According to SevenNet-0 (machine-learned potential), CuAg (Pmma) has a mixing energy relative to Ag and Cu in the P63/mmc structure of 100.4 meV/atom.